The (11-20) surface of PdSe (P63/mmc) (7.6 Å film) was studied in DFT (r2SCAN), where its WF equals 5.20 eV.

Mo$_2$GeSi$_3$ (010) (Amm2) (9.1 Å thick film) was studied in PW91, where its WF equals 4.41 eV.